First-principles data

tetragonal Mg2BaSi2 (I4/mmm) was studied in r2SCAN, where its Ba 5p orbital occupancy per atom equals 6.0, its centroid of the occupied Ba 5p PDOS (E_F = 0) equals -13.93 eV, its Si 3p orbital occupancy per atom equals 4.0 and its centroid of the occupied Si 3p PDOS (E_F = 0) equals -2.49 eV.
monoclinic Nb7LiO12 (P21/c) was studied in r2SCAN, where its Nb 4d orbital occupancy per atom equals 3.1, its normalized first moment of the occupied Nb 4d projected density of states about the VBM equals -3.70 eV, its O 2p orbital occupancy per atom equals 4.9 and its normalized first moment of the occupied O 2p projected density of states about the VBM equals -4.88 eV.